Relaxed structures from a DFT study of one Fe atom on free-standing monolayer 1H-MoSe2 with a vacancy of one Mo and all its six Se neighbours

They can include metastable forms and reference structures, such as a clean host or a free molecule. Learned potentials proposed many of the starting structures, and made any amorphous part.

A slab (FeMo26Se48, net moment 2 μB), relaxed in r2SCAN+rVV10:
75
Lattice="14.8664 8.5831 0 -14.8664 8.5831 0 0 0 17" pbc="T T F"
Se -1.573 4.745 6.801
Se 9.97 7.571 6.801
Se -2.945 1.699 6.94
Se 2.929 1.73 6.921
Se -4.878 4.671 6.894
Se 1.578 4.68 6.86
Se 4.871 4.681 6.886
Se -8.235 4.753 6.887
Se -10.017 7.628 6.88
Se -6.614 7.605 6.888
Se -3.283 7.642 6.878
Se 3.277 7.628 6.883
Se 6.605 7.603 6.878
Se 0.006 7.684 6.869
Se -8.374 10.456 6.892
Se -4.969 10.511 6.883
Se 4.972 10.506 6.888
Se 8.38 10.469 6.894
Se -1.62 10.604 6.886
Se 1.623 10.605 6.892
Se -6.653 13.316 6.869
Se 3.251 13.441 6.88
Se -3.264 13.458 6.861
Se -0.034 13.76 6.921
Mo 4.78 2.767 8.535
Mo -1.32 2.949 8.507
Mo 1.283 2.854 8.54
Mo -6.563 5.678 8.535
Mo -3.249 5.69 8.512
Mo 0.001 5.744 8.519
Mo 3.25 5.683 8.525
Mo 6.557 5.671 8.524
Mo 11.651 8.251 8.508
Mo -11.732 8.357 8.547
Mo 8.312 8.55 8.513
Mo -8.305 8.553 8.536
Mo -4.956 8.587 8.528
Mo -1.634 8.649 8.524
Mo 1.638 8.648 8.529
Mo 4.95 8.579 8.528
Mo 10.109 11.327 8.524
Mo -6.672 11.421 8.53
Mo 6.667 11.425 8.535
Mo -3.297 11.508 8.526
Mo 3.305 11.497 8.536
Mo -0.008 11.64 8.535
Mo -4.975 14.291 8.519
Mo 4.945 14.309 8.537
Mo -1.829 14.627 8.541
Mo 1.762 14.561 8.547
Fe 14.063 9.04 8.909
Se -2.728 1.574 10.194
Se 2.93 1.716 10.155
Se -4.857 4.674 10.159
Se -1.588 4.731 10.198
Se 1.572 4.689 10.189
Se 4.875 4.689 10.171
Se -10.005 7.623 10.197
Se -6.607 7.606 10.179
Se -3.28 7.632 10.165
Se 3.279 7.627 10.173
Se 6.616 7.605 10.164
Se 9.973 7.59 10.199
Se 0.002 7.677 10.179
Se 8.388 10.45 10.16
Se -8.369 10.46 10.177
Se -4.967 10.511 10.173
Se 4.974 10.499 10.178
Se -1.625 10.597 10.172
Se 1.622 10.598 10.177
Se -6.649 13.324 10.178
Se 6.636 13.333 10.186
Se 3.261 13.434 10.197
Se -3.276 13.458 10.189
Se -0.023 13.766 10.155

A slab (FeMo26Se48, net moment 4 μB), relaxed in r2SCAN+rVV10:
75
Lattice="14.8664 8.5831 0 -14.8664 8.5831 0 0 0 17" pbc="T T F"
Se 3.01 1.794 6.764
Se -1.575 4.585 6.829
Se -4.925 4.725 6.754
Se 1.585 4.723 6.768
Se 4.89 4.734 6.812
Se -8.296 4.79 6.774
Se 8.223 4.77 6.809
Se -6.647 7.63 6.782
Se -3.297 7.601 6.809
Se -0.02 7.638 6.81
Se 6.607 7.639 6.806
Se 10.039 7.628 6.829
Se -10.06 7.673 6.761
Se 3.265 7.657 6.803
Se -8.366 10.501 6.798
Se -4.987 10.502 6.807
Se 4.916 10.536 6.789
Se 8.299 10.483 6.763
Se -1.655 10.572 6.819
Se 1.577 10.594 6.802
Se -3.326 13.434 6.78
Se 3.175 13.485 6.779
Se -0.07 13.735 6.821
Se 11.98 10.217 7.028
Mo -4.89 2.824 8.359
Mo 1.382 2.845 8.422
Mo 4.795 2.803 8.44
Mo -3.29 5.637 8.436
Mo -6.616 5.703 8.425
Mo 3.256 5.718 8.448
Mo -9.985 5.773 8.417
Mo -11.818 8.46 8.391
Mo -8.343 8.585 8.422
Mo -4.985 8.569 8.445
Mo 4.935 8.619 8.447
Mo 8.297 8.601 8.443
Mo 3.244 11.528 8.432
Mo 6.606 11.466 8.429
Mo -1.886 14.58 8.449
Mo 1.66 14.635 8.421
Mo -1.117 2.706 8.532
Mo -0.01 5.697 8.464
Mo 6.567 5.714 8.457
Mo 9.884 5.722 8.478
Mo -1.658 8.611 8.457
Mo 1.611 8.646 8.453
Mo -6.676 11.439 8.455
Mo -3.328 11.482 8.459
Mo -0.036 11.629 8.452
Mo 11.845 8.157 8.562
Fe 0.34 0.254 8.86
Se 2.942 1.737 10.092
Se -1.612 4.579 10.109
Se -4.936 4.685 10.057
Se 1.601 4.693 10.108
Se 4.88 4.724 10.089
Se -8.307 4.799 10.067
Se 8.207 4.757 10.121
Se -6.666 7.62 10.078
Se -3.312 7.587 10.085
Se -0.018 7.643 10.11
Se -10.091 7.678 10.05
Se 3.269 7.656 10.095
Se 6.607 7.655 10.094
Se 10.009 7.653 10.143
Se -8.379 10.476 10.084
Se -4.992 10.49 10.1
Se 8.332 10.515 10.054
Se -1.651 10.571 10.094
Se 1.593 10.606 10.092
Se 4.921 10.552 10.081
Se -3.308 13.425 10.142
Se 3.176 13.503 10.065
Se -0.062 13.763 10.073
Se 13.335 9.416 10.246

A slab (FeMo26Se48), relaxed in r2SCAN+rVV10:
75
Lattice="14.8664 8.5831 0 -14.8664 8.5831 0 0 0 17" pbc="T T F"
Se 2.997 1.75 6.848
Se -0.008 13.706 6.85
Se -3.013 1.751 6.85
Se -1.595 4.629 6.862
Se 1.606 4.634 6.867
Se -4.911 4.724 6.86
Se 4.911 4.726 6.854
Se -8.277 4.797 6.851
Se 8.277 4.796 6.852
Se -6.627 7.643 6.854
Se -3.285 7.625 6.857
Se 0.001 7.627 6.85
Se 3.291 7.632 6.854
Se 6.637 7.641 6.859
Se -10.068 7.683 6.868
Se 10.08 7.675 6.862
Se -8.335 10.499 6.854
Se -4.947 10.535 6.858
Se 4.947 10.534 6.856
Se 8.335 10.5 6.859
Se -1.622 10.576 6.858
Se 1.62 10.578 6.859
Se -3.196 13.498 6.861
Se 3.196 13.495 6.862
Mo -1.381 2.711 8.5
Mo 1.381 2.713 8.5
Mo -4.825 2.799 8.5
Mo 4.83 2.807 8.5
Mo -6.6 5.718 8.5
Mo -3.267 5.68 8.5
Mo 0.001 5.68 8.5
Mo 3.275 5.692 8.5
Mo 6.596 5.709 8.5
Mo -9.964 5.77 8.5
Mo 9.964 5.769 8.5
Mo 11.855 8.433 8.5
Mo -11.843 8.451 8.5
Fe 14.734 8.521 8.501
Mo -8.315 8.599 8.5
Mo -4.954 8.601 8.5
Mo -1.634 8.621 8.5
Mo 1.637 8.618 8.5
Mo 4.958 8.602 8.5
Mo 8.333 8.599 8.5
Mo -6.641 11.467 8.5
Mo -3.27 11.524 8.5
Mo 3.272 11.522 8.5
Mo 6.634 11.467 8.5
Mo -0.005 11.613 8.5
Mo 1.64 14.637 8.5
Mo -1.653 14.655 8.5
Se -3.013 1.751 10.15
Se -1.595 4.629 10.139
Se 1.605 4.634 10.133
Se -4.911 4.724 10.141
Se 4.911 4.726 10.146
Se -8.277 4.797 10.149
Se 8.277 4.796 10.149
Se -6.627 7.643 10.147
Se -3.285 7.625 10.144
Se 0.001 7.627 10.15
Se 3.291 7.632 10.146
Se 6.637 7.641 10.142
Se -10.068 7.683 10.132
Se 10.08 7.675 10.139
Se -8.335 10.499 10.146
Se -4.947 10.535 10.142
Se 4.947 10.534 10.144
Se 8.335 10.5 10.142
Se -1.622 10.576 10.142
Se 1.62 10.578 10.141
Se -3.196 13.498 10.14
Se 3.196 13.495 10.138
Se 2.997 1.75 10.152
Se -0.008 13.707 10.151

A slab (FeMo26Se48, net moment 2 μB), relaxed in r2SCAN+rVV10:
75
Lattice="14.8664 8.5831 0 -14.8664 8.5831 0 0 0 17" pbc="T T F"
Se -1.604 4.681 6.844
Se 1.594 4.749 6.802
Se -9.954 7.571 6.795
Se 10.022 7.637 6.847
Se -0.008 7.672 6.848
Se 6.65 13.321 6.844
Se 3.273 13.451 6.832
Se -2.977 1.748 6.885
Se -4.888 4.705 6.856
Se 4.867 4.672 6.872
Se 8.239 4.76 6.852
Se -6.607 7.614 6.855
Se -3.283 7.641 6.853
Se 3.287 7.646 6.856
Se 6.616 7.608 6.855
Se -12.005 10.22 6.89
Se -8.386 10.464 6.869
Se -4.972 10.515 6.855
Se 4.969 10.512 6.854
Se 8.361 10.464 6.856
Se -1.618 10.607 6.86
Se 1.624 10.598 6.857
Se -3.24 13.452 6.851
Se 0.038 13.764 6.877
Mo -4.806 2.787 8.5
Mo -1.347 2.834 8.5
Mo 1.36 2.96 8.5
Mo -6.564 5.682 8.5
Mo -3.262 5.7 8.5
Mo -0.009 5.727 8.5
Mo 3.249 5.703 8.5
Mo 6.565 5.682 8.5
Mo 9.929 5.738 8.5
Mo -11.623 8.231 8.5
Mo 11.748 8.394 8.5
Mo -8.306 8.551 8.5
Mo -4.95 8.59 8.5
Mo -1.64 8.649 8.5
Mo 1.634 8.647 8.5
Mo 4.961 8.59 8.5
Mo 8.309 8.558 8.5
Fe -14.027 8.95 8.501
Mo -10.122 11.317 8.5
Mo -6.668 11.433 8.5
Mo 6.669 11.424 8.5
Mo -3.303 11.507 8.5
Mo 3.299 11.504 8.5
Mo 0.017 11.644 8.5
Mo 4.978 14.283 8.5
Mo -1.724 14.582 8.5
Mo 1.842 14.627 8.5
Se -2.977 1.748 10.116
Se -4.888 4.705 10.144
Se 4.867 4.672 10.128
Se 8.239 4.76 10.149
Se -6.607 7.614 10.145
Se -3.282 7.641 10.148
Se 3.286 7.646 10.144
Se 6.616 7.608 10.146
Se -12.006 10.219 10.11
Se -8.386 10.464 10.132
Se -4.972 10.515 10.146
Se 4.969 10.512 10.147
Se 8.361 10.464 10.145
Se -1.618 10.607 10.14
Se 1.624 10.598 10.143
Se -3.24 13.452 10.149
Se 0.038 13.764 10.123
Se -1.604 4.681 10.156
Se 1.594 4.748 10.198
Se -9.954 7.571 10.205
Se 10.022 7.637 10.154
Se -0.008 7.671 10.152
Se 6.65 13.321 10.156
Se 3.273 13.451 10.168

A slab (FeMo26Se48, net moment 2 μB), relaxed in r2SCAN+rVV10:
75
Lattice="14.8664 8.5831 0 -14.8664 8.5831 0 0 0 17" pbc="T T F"
Se 1.594 4.966 6.716
Se 2.801 1.676 6.838
Se -4.951 4.774 6.812
Se -1.565 4.805 6.768
Se -9.979 7.585 6.769
Se 9.962 7.579 6.811
Se 3.273 7.741 6.843
Se -0.036 7.797 6.836
Se 8.279 10.494 6.831
Se 3.223 13.492 6.84
Se 4.839 4.731 6.862
Se 8.174 4.755 6.869
Se -6.668 7.654 6.85
Se -3.329 7.663 6.855
Se 6.588 7.651 6.869
Se -8.452 10.492 6.868
Se -5.035 10.524 6.873
Se -1.695 10.627 6.88
Se 4.906 10.574 6.857
Se 1.581 10.655 6.873
Se -3.355 13.417 6.856
Se 6.599 13.354 6.854
Se -0.049 13.713 6.974
Se -2.961 1.756 7.422
Fe 1.017 0.753 8.329
Mo -4.949 2.879 8.425
Mo -1.059 3.108 8.432
Mo 1.389 3.248 8.434
Mo 4.692 2.796 8.487
Mo -9.934 5.74 8.508
Mo -6.61 5.733 8.496
Mo -3.3 5.698 8.472
Mo 6.52 5.709 8.508
Mo 3.246 5.81 8.487
Mo -0.011 5.883 8.487
Mo -11.6 8.249 8.479
Mo -8.37 8.577 8.501
Mo -5.01 8.599 8.505
Mo 8.303 8.593 8.499
Mo -1.692 8.682 8.509
Mo 1.618 8.713 8.508
Mo 4.925 8.66 8.504
Mo -6.743 11.432 8.516
Mo -3.382 11.507 8.541
Mo 6.607 11.451 8.505
Mo -0.06 11.603 8.538
Mo 3.254 11.568 8.521
Mo 1.829 14.601 8.541
Mo 9.836 5.7 8.552
Mo 11.574 8.102 8.551
Mo -1.957 14.433 8.613
Se -0.83 16.671 8.946
Se 2.752 1.681 10.053
Se -4.925 4.726 10.12
Se 4.819 4.722 10.127
Se -6.67 7.644 10.149
Se -3.333 7.627 10.135
Se 6.586 7.659 10.136
Se -8.478 10.487 10.135
Se 8.33 10.509 10.127
Se -1.588 4.728 10.164
Se 8.136 4.743 10.182
Se -8.254 4.774 10.151
Se 1.581 4.912 10.216
Se -9.999 7.603 10.225
Se 3.273 7.72 10.157
Se -0.035 7.768 10.167
Se -5.057 10.496 10.169
Se -1.693 10.59 10.178
Se 1.594 10.628 10.171
Se 4.923 10.565 10.163
Se 3.256 13.489 10.214
Se -0.011 13.613 10.168
Se 9.93 7.621 10.253
Se -3.402 13.372 10.284

A slab (FeMo26Se48, net moment 2 μB), relaxed in r2SCAN+rVV10:
75
Lattice="14.8664 8.5831 0 -14.8664 8.5831 0 0 0 17" pbc="T T F"
Se -1.62 4.652 6.828
Se -4.97 4.777 6.796
Se -10.025 7.65 6.841
Se 10.024 7.652 6.829
Se 8.24 10.491 6.796
Se 3.228 13.427 6.842
Se 2.921 1.747 6.892
Se 1.531 4.663 6.883
Se 4.855 4.718 6.894
Se 8.236 4.8 6.896
Se -3.322 7.638 6.877
Se -0.044 7.627 6.896
Se 3.234 7.615 6.89
Se 6.587 7.632 6.877
Se -6.657 7.668 6.863
Se -8.373 10.507 6.889
Se 4.894 10.506 6.863
Se -4.982 10.55 6.891
Se -1.663 10.597 6.895
Se 1.577 10.574 6.89
Se 6.569 13.368 6.851
Se -3.275 13.503 6.886
Se -0.054 13.764 6.894
Se 11.722 10.394 6.958
Fe 0.766 16.692 7.846
Mo 9.889 11.452 8.405
Mo -1.461 2.832 8.514
Mo 1.265 2.826 8.528
Mo 4.779 2.795 8.527
Mo -6.62 5.731 8.492
Mo -3.313 5.654 8.489
Mo -0.068 5.673 8.549
Mo 3.204 5.678 8.54
Mo 6.548 5.717 8.53
Mo -11.723 8.379 8.492
Mo 11.677 8.427 8.516
Mo -8.343 8.59 8.525
Mo -4.991 8.607 8.521
Mo -1.682 8.63 8.53
Mo 1.593 8.619 8.537
Mo 4.913 8.593 8.522
Mo 8.309 8.617 8.489
Mo 6.589 11.443 8.492
Mo -6.672 11.469 8.537
Mo -3.32 11.547 8.542
Mo 3.254 11.503 8.527
Mo -0.035 11.623 8.529
Mo 4.897 14.334 8.505
Mo 1.75 14.528 8.497
Mo -1.819 14.654 8.532
Mo 9.915 5.799 8.551
Se 14.07 9.034 9.347
Se 2.971 1.744 10.128
Se -4.956 4.704 10.124
Se 8.311 10.515 10.124
Se 6.582 13.361 10.139
Se -0.027 13.71 10.131
Se -1.708 4.588 10.188
Se 1.531 4.657 10.201
Se 4.86 4.715 10.169
Se 8.221 4.803 10.188
Se -10.04 7.627 10.196
Se -6.656 7.637 10.163
Se -3.331 7.603 10.15
Se -0.054 7.637 10.187
Se 3.248 7.626 10.177
Se 6.613 7.658 10.151
Se 10.034 7.761 10.19
Se -8.38 10.497 10.167
Se -4.985 10.533 10.177
Se 4.923 10.519 10.164
Se -1.657 10.593 10.17
Se 1.582 10.583 10.168
Se -3.272 13.506 10.204
Se 3.244 13.452 10.201

A slab (FeMo26Se48, net moment 2 μB), relaxed in r2SCAN+rVV10:
75
Lattice="14.8664 8.5831 0 -14.8664 8.5831 0 0 0 17" pbc="T T F"
Se -1.173 0.681 6.768
Se -5.031 4.789 6.817
Se 1.558 4.773 6.809
Se -6.721 7.682 6.849
Se 3.247 7.682 6.85
Se -5.025 10.523 6.85
Se 4.86 10.572 6.849
Se 8.217 10.556 6.82
Se -3.349 13.438 6.808
Se 3.001 1.82 6.851
Se -1.69 4.434 6.9
Se -8.375 4.841 6.855
Se 4.882 4.788 6.862
Se 8.244 4.854 6.859
Se -3.36 7.588 6.868
Se -0.077 7.607 6.859
Se -10.134 7.716 6.853
Se 6.622 7.708 6.868
Se 10.184 7.834 6.9
Se -8.379 10.549 6.855
Se -1.7 10.553 6.862
Se 1.548 10.573 6.855
Se 3.123 13.509 6.853
Se -0.069 13.665 6.85
Mo -0.874 2.557 8.5
Mo 1.42 2.944 8.5
Mo 4.803 2.861 8.5
Mo -5.104 2.962 8.501
Mo -3.385 5.618 8.5
Mo -0.084 5.652 8.5
Mo -10.054 5.811 8.5
Mo -6.694 5.766 8.5
Mo 3.24 5.763 8.5
Mo 6.57 5.776 8.501
Mo 9.935 5.835 8.501
Mo 12.219 8.068 8.5
Fe -14.549 8.403 8.5
Mo -11.861 8.494 8.5
Mo -8.393 8.638 8.5
Mo -5.037 8.595 8.5
Mo -1.711 8.598 8.5
Mo 1.574 8.628 8.5
Mo 4.911 8.657 8.5
Mo 8.316 8.712 8.501
Mo -6.681 11.497 8.5
Mo -3.365 11.487 8.5
Mo 3.195 11.54 8.5
Mo 6.533 11.506 8.5
Mo -0.07 11.584 8.5
Mo -1.834 14.471 8.5
Mo 1.585 14.615 8.5
Se -1.69 4.434 10.1
Se -8.375 4.841 10.146
Se 4.882 4.788 10.139
Se 8.244 4.854 10.142
Se -3.359 7.588 10.132
Se -0.077 7.607 10.141
Se -10.134 7.716 10.148
Se 6.621 7.708 10.133
Se 10.185 7.834 10.101
Se -8.379 10.549 10.146
Se -1.7 10.553 10.139
Se 1.548 10.573 10.146
Se 3.123 13.509 10.147
Se -1.173 0.681 10.232
Se 3.001 1.82 10.15
Se -5.031 4.79 10.184
Se 1.558 4.773 10.192
Se -6.721 7.682 10.151
Se 3.247 7.682 10.151
Se -5.025 10.523 10.151
Se 4.86 10.572 10.152
Se 8.216 10.556 10.181
Se -3.349 13.438 10.193
Se -0.069 13.665 10.15
